DFT results

Compound, Symmetry, Case, Method, Electronic density of states near the Fermi level (within about 0.4 eV) [states/eV per atom]
As2Se3SiY6, C2/m, -, r2SCAN, 0.275
Sc2IrPd3Si4, P-4m2, "neutral Ir vacancy, 40-atom cell", PBEsol, 0.460
CaNiSi3, I4mm, "neutral vacancy on the Ca sublattice, 25-atom simulation cell", MS-B86bl, 0.312
La6Ir2CoAu, R3, -, r²SCAN+SOC, 0.786
Al3Ca4Si, Pmm2, "neutral H in an interstitial position, 32-atom simulation cell", HSE06, 0.411
CuHf6Zn5, C2/m, "Au on the Zn site (site 1 of 3), 1/10 substitution", HISS, 0.436
AlGa3Sb4, I222, "Mg on the Ga site (site 2 of 2), 1/9 substitution", PBEsol, 0.385
RuTa3, Fm-3m, -, HSE06, 0.571